Calculated properties

When sulvanite-type Cu$_3$NbTe$_4$(100) is calculated with the study of adsorption in HSE06+D4 (starting from r2SCAN's structures), the adsorption energy of H by HSE06+D4 is 0.90 eV. When the point defect N$_{\mathrm{i}}$ in scandium indium oxide (Sc$_2$In$_4$O$_9$) (P$\bar{3}$c1) is calculated with r2SCAN, against HSE06's band edges, the defect's donor level, below the conduction-band bottom is 1.98 eV, the defect's acceptor level, above the valence-band top is 2.71 eV and the defect's deepest level, from the nearer band edge is 1.98 eV. When zinc manganese selenide (ZnMn$_2$Se$_4$) (Fd$\bar{3}$m) is calculated with DFT (r2SCAN), the formation energy is -0.77 eV/atom. When a H_i center in PaTaO5 (C2/c, #15) is calculated with r2SCAN, against HSE06's band edges, the defect's donor level, below the conduction-band bottom is 0.63 eV, the defect's deepest level, from the nearer band edge is 0.63 eV, the defect's acceptor level, above the valence-band top is 3.92 eV and the formation energy of interstitial H⁺ at the valence-band top is -2.22 eV. When SnSb$_4$Te$_7$ (P$\bar{3}$m1) is calculated with r2SCAN+rVV10, the net magnetic moment is 0.00 μB/atom. We ran DFT (r2SCAN) on the neutral point defect V$_{\mathrm{O}}$ in LaZnSbO (P4/nmm) and found that its change of the net moment by a vacancy is 0.13 μB. When wulfenite (lead molybdate) is calculated with hybrid DFT (HSE06), the calculated least direct gap is 4.12 eV, the calculated band gap with spin-orbit coupling is 3.81 eV, the density is 6.70 g/cm³ and the energy above competing phases is -75 meV/atom. Experiment gives it a density of 6.7 g/cm³ (wulfenite). When CO2 (Pa-3) is calculated with r2SCAN+rVV10, the formation energy is -1.38 eV/atom. When silver chromium oxide (AgCr$_3$O$_8$) (C2/m) is calculated with DFT (r2SCAN), the largest atomic moment is 2.25 μB, the magnetisation is 0.00 T and the lead of parallel spins over the best other order is -9 meV per magnetic atom. When the (10-1) surface of La2GaN3 (C2/c) is calculated with r2SCAN+rVV10, the surface energy is 1.28 J/m2. When Zr$_2$I$_3$Cl$_3$ (Amm2) is calculated with the study of doping limits (r2SCAN+rVV10, against HSE06's band edges), the n-type doping limit below the conduction-band bottom is 0.285 eV. When (NH$_4$)$_8$Ti(TeBr$_6$)$_3$Br$_6$ (Pm$\bar{3}$m) is calculated with HSE06+D3, the formation energy is -0.62 eV/atom. When the (311) surface of HfPtZn2 (Fm-3m) is calculated with DFT (r2SCAN), the surface energy is 1.28 J/m2. When the point defect Zn$_{\mathrm{i}}$ in tetragonal gadolinium molybdate is calculated with DFT (r2SCAN), the binding energy of one added Zn atom is -1.36 eV, the voltage for one added Zn atom is -0.68 V, the volume that one added Zn atom takes up is -3.7 Å³ and the change of the cell's net moment with one Zn atom added is 0.00 μB. When Ho3ScO6 (R-3) is calculated with a calculation of effective masses (r2SCAN on HSE06's structure, without spin-orbit coupling), the distance from the holes' edge to the other spin's is 0.00 eV. When Sn2Te2Se (R-3m) is calculated with DFT (LDA), the formation energy is -0.26 eV/atom. When Ba$_2$InO$_3$Br (P4/nmm) is calculated with hybrid DFT (HSE06), the calculated band gap is 3.26 eV. When the (20$\bar{3}$) surface of lanthanum scandium iridium oxide (La$_8$Sc$_7$IrO$_{24}$) (P$\bar{1}$) is calculated with DFT (r2SCAN), the surface energy is 1.29 J/m2. We ran an optimally tuned hybrid with spin-orbit coupling on calcium silver indium telluride (Ca$_2$AgInTe$_4$) (I$\bar{4}$2m) and found that its calculated band gap is 2.53 eV. When zirconium niobium carbide (ZrNbC$_2$) (R$\bar{3}$m) (compare: elements) is calculated with DFT (LDA), the volume in LDA is 11.60 Å³ per atom and the formation energy in LDA is -0.806 eV per atom. When Mg$_2$ZnSe$_2$S(310) (Cmc2$_1$) is calculated with DFT (r2SCAN), the surface energy is 0.50 J/m2. When the (10$\bar{1}$1) surface of lanthanum nitride (La$_3$N$_2$) (P$\bar{3}$m1) is calculated with r2SCAN+rVV10, the work function is 2.71 eV. We ran DFT (r2SCAN) on intermetallic Pt$_3$Ag$_2$ (R$\bar{3}$m) and found that its formation energy is -0.01 eV/atom. When intermetallic Ti$_6$MnRu$_5$ (Immm) is calculated with DFT (r2SCAN), the formation energy is -0.73 eV/atom.